Computed values

Ba2ZrPbO6 (space group Fm-3m), -0.5% uniaxial strain along [111] | DFT-r2SCAN | frequency of the lowest Γ-point optical mode (negative values denote imaginary frequencies): -81.14 1/cm | direction-averaged optical dielectric constant: 4.724 | static refractive index n(0) averaged over directions: 2.174 | birefringence n∥ − n⊥ relative to the optic axis: -0.005
Ir2Zn3 (space group R-3m) | HISS | theoretical E_gap: 0.00 eV
YHTe2 (space group P21/m) | HSE06+D3 | largest normal-mode wavenumber at the simulation cell's Brillouin-zone center: 2125 1/cm
LiZnP (space group P4/nmm) | DFT-PBEsol | compression modulus: 55 GPa